[vdW-DF-C09] HfTi2GeO8 (Cm), Bi at the Ti position (5-fold site), site fraction 1/6: total spin moment per cell = 1 Bohr magnetons, largest atomic spin magnetic moment = 0.212 Bohr magnetons
[r2SCAN+rVV10] Pb7Se6Te (R-3m), neutral Se-on-Pb antisite (site 3 of 4), 42-atom cell: total spin moment per cell = 2 Bohr magnetons, largest atomic spin magnetic moment = 0.586 Bohr magnetons
[WC] Cd6STe5 (P3m1), neutral missing Cd atom (site 4 of 6), 36-atom simulation cell (remark: doubtful): total spin moment per cell = 0.248 Bohr magnetons, largest atomic spin magnetic moment = 0.052 Bohr magnetons
[rev-vdW-DF2] GaAl5P3Sb3 (Pmm2), neutral Al vacancy (next to 4 P), 24-atom cell (remark: doubtful): total spin moment per cell = 0.031 Bohr magnetons, largest atomic spin magnetic moment = 0.003 Bohr magnetons
[HSE06] CoNi2AgAl4 (P4/mmm), neutral Ag vacancy, 32-atom cell (remark: doubtful): total spin moment per cell = 7.031 Bohr magnetons
[PBEsol] GaAl3As4 (P3m1), neutral missing Al atom (site 6 of 6), 64-atom simulation cell (remark: doubtful): total spin moment per cell = 1.059 Bohr magnetons
[AM05] beta-PbO2 (P42/mnm), Mg substituting for Pb, 12.5% Mg (remark: doubtful: a missing or small moment may come from starting with too little spin, or none): total spin moment per cell = 0.000 Bohr magnetons, largest atomic spin magnetic moment = 0.000 Bohr magnetons
[LDA] SrNi4O8 (R-3m), Ge at the O position (site 2 of 2), site fraction 1/16 (remark: doubtful: the moment doesn't fit the electron count, so bands are partly filled on this k-mesh): total spin moment per cell = 1.744 Bohr magnetons, largest atomic spin magnetic moment = 0.801 Bohr magnetons
[r2SCAN] r-BN, neutral H interstitial defect, 64-atom simulation cell: total spin moment per cell = 1 Bohr magnetons, largest atomic spin magnetic moment = 0.050 Bohr magnetons
[AM05] Ba3SiO5 (P-43m), Bi at the Si position, site fraction 1/4: total spin moment per cell = 1 Bohr magnetons, largest atomic spin magnetic moment = 0.188 Bohr magnetons
[PBEsol] In6Al2P7Sb (R3m), Sn at the In position (site 2 of 6), site fraction 1/18 (remark: doubtful): total spin moment per cell = 0.108 Bohr magnetons, largest atomic spin magnetic moment = 0.014 Bohr magnetons
[PBEsol] Co6SiGe2 (P-62m), Al substituting for Ge, 1 in 6 (remark: doubtful): total spin moment per cell = 14.81 Bohr magnetons
[r2SCAN+D3(BJ)] HfGeSi2O8 (Cmm2), N at the O position (next to 1 Ge, 1 Hf and 1 Si), site fraction 1/16: total spin moment per cell = 1 Bohr magnetons, largest atomic spin magnetic moment = 0.644 Bohr magnetons
[vdW-DF-C09] BaLaNO (Pmc2_1), neutral F interstitial defect, 32-atom simulation cell (remark: doubtful): total spin moment per cell = 0.001 Bohr magnetons, largest atomic spin magnetic moment = 0.000 Bohr magnetons
[r2SCAN] Ga4N3P (I-42m), neutral N vacancy (site 2 of 2), 32-atom cell (remark: doubtful: the moment doesn't fit the electron count, so bands are partly filled on this k-mesh): total spin moment per cell = 0.851 Bohr magnetons, largest atomic spin magnetic moment = 0.067 Bohr magnetons
[r2SCAN+rVV10] cubic double perovskite Sr2AlNbO6, Ga at the Nb position, site fraction 1/4 (remark: doubtful): total spin moment per cell = 2 Bohr magnetons
[PBEsol] Rb4Zn2PbSn (Amm2), neutral Pb-on-Zn antisite, 32-atom cell (remark: doubtful: the moment doesn't fit the electron count, so bands are partly filled on this k-mesh): total spin moment per cell = 0.750 Bohr magnetons, largest atomic spin magnetic moment = 0.100 Bohr magnetons
[r2SCAN] hcp Co (P6_3/mmc), substitutional Ge, site fraction 1/36 (remark: doubtful): total spin moment per cell = 60.28 Bohr magnetons
[HLE17] InGa7P2As6 (Cmm2), neutral As vacancy (site 2 of 3), 32-atom cell (remark: doubtful): total spin moment per cell = 0.372 Bohr magnetons, largest atomic spin magnetic moment = 0.056 Bohr magnetons
[r2SCAN+rVV10] HfSnS3Se (P-1), N substituting for S (site 1 of 3), 1 in 12: total spin moment per cell = 1 Bohr magnetons, largest atomic spin magnetic moment = 0.769 Bohr magnetons
[r2SCANh] Ag2CdSiS3Te (Cm), Br at the Te position, site fraction 1/4 (remark: doubtful): total spin moment per cell = 0.000 Bohr magnetons, largest atomic spin magnetic moment = 0.000 Bohr magnetons
[PBEsol] hexagonal CrSi2, neutral missing Si atom, 27-atom simulation cell (remark: doubtful: the moment doesn't fit the electron count, so bands are partly filled on this k-mesh): total spin moment per cell = 1.544 Bohr magnetons, largest atomic spin magnetic moment = 0.486 Bohr magnetons
[PBEsol] Ba3Y2MoO9 (P-3m1), neutral missing Ba atom (site 1 of 2), 30-atom simulation cell: total spin moment per cell = 2 Bohr magnetons, largest atomic spin magnetic moment = 0.320 Bohr magnetons
[r2SCAN] KAgOsCl6 (P1): total spin moment per cell = 6 Bohr magnetons, largest atomic spin magnetic moment = 1.301 Bohr magnetons
[LDA] GeSi3 (Pm), neutral missing Si atom (site 11 of 12), 32-atom simulation cell (remark: doubtful): total spin moment per cell = 0.257 Bohr magnetons, largest atomic spin magnetic moment = 0.021 Bohr magnetons
[HLE17] Fr2LiInCl6 (Fm-3m), neutral Li vacancy, 40-atom cell (remark: doubtful): total spin moment per cell = 0.999 Bohr magnetons
[r2SCAN] KNbO3 (P4mm), Eu at the K position, site fraction 1/6 (remark: doubtful): total spin moment per cell = 6.733 Bohr magnetons, largest atomic spin magnetic moment = 6.702 Bohr magnetons
[HLE17] BaCF (C2/m), P at the C position, site fraction 1/8: total spin moment per cell = 1 Bohr magnetons, largest atomic spin magnetic moment = 0.311 Bohr magnetons
[LDA] kesterite-type Cu2ZnGeS4, Sc at the Zn position, site fraction 1/5 (remark: doubtful: the moment doesn't fit the electron count, so bands are partly filled on this k-mesh): total spin moment per cell = 0.618 Bohr magnetons, largest atomic spin magnetic moment = 0.143 Bohr magnetons
[r2SCAN] BaZnCr2O8 (R-3), neutral missing Ba atom, 48-atom simulation cell: total spin moment per cell = 2 Bohr magnetons, largest atomic spin magnetic moment = 0.129 Bohr magnetons
[r2SCAN] InGaP2 (R-3m), Hg substituting for In, 1 in 8 (remark: doubtful: the moment doesn't fit the electron count, so bands are partly filled on this k-mesh): total spin moment per cell = 0.556 Bohr magnetons, largest atomic spin magnetic moment = 0.056 Bohr magnetons
[TASK] W2Mo3S6Se4 (Cm), neutral missing W atom (next to 3 S and 3 Se), 30-atom simulation cell (remark: doubtful: the moment doesn't fit the electron count, so bands are partly filled on this k-mesh): total spin moment per cell = 0.667 Bohr magnetons, largest atomic spin magnetic moment = 0.261 Bohr magnetons